Crystal & System & Functional & Minimum Hg–water Wiberg bond order & Greatest Hg–O_w Wiberg index among the water ligands \\
\hline
aqueous [Hg(H2O)6]²⁺ & octahedral, singlet & ωB97M-V/SMD//B3LYP-D4 with no outer waters & 0.12 & 0.13 \\